interstitial C near the interface of nitrided SiO2 on the polar faces of 4H-SiC, 5.6 Å into the amorphous SiO2 from interface 2, the C face, (000-1), of 4H-SiC against nitrided SiO2, bonded to 2 O + 1 Si at charge +2, bonded to 1 O + 2 Si at charge -2 / hybrid DFT (HSE06) (remark: one site in one model; includes a wider rearrangement of the stack; not converged with the cell's size; this method missed its lab check) / E(+2/0) − EV in terms of the 4H-SiC valence band edge 1.00 eV / energy of the 4H-SiC CBM above the +2/0 transition level 2.13 eV / +2/0 trap level above the valence band edge of amorphous SiO2 3.32 eV / (+2/0) charge transition level below the CBM of amorphous SiO2 4.15 eV